First-principles data

nonpolar orthorhombic Pbcn polymorph of HfO2 at cation fractions of 6.25% Mg and 6.25% Mo, relaxed lattice parameters and positions (zero stress), one Hf28Mg2Mo2O64 SQS, no configurational averaging; r²SCAN+rVV10; crystal volume per cation-sublattice site 36.05 Å³
polar orthorhombic HfO2 (space group Pca2_1) with 6.25% of the cations replaced by Al and 6.25% by Ta, (001) film, -2% biaxial strain, Hf28Al2Ta2O64 SQS cell, homogeneous polarization switching via Pbcm with O crossing the cation planes; r²SCAN+rVV10; cell volume per cation at the saddle point 31.50 Å³; theoretical VBM–CBM gap (at the transition state) 4.06 eV